* orthorhombic AlF6NOZn [Pnma]: HSE06+D3 volume per atom 12.1 Å3/atom
* tetragonal BeCu2O2 [I41/acd]: r2SCAN volume per atom 12.1 Å3/atom